SnCd2HgSe4 [I-4]
functional: DFT (LDA)
remark: doubtful: it includes the strain energy of another functional's geometry
energy of mixing from SnHg3Se4 and SnCd3Se4 in the I-42m structure: 2.413 meV/atom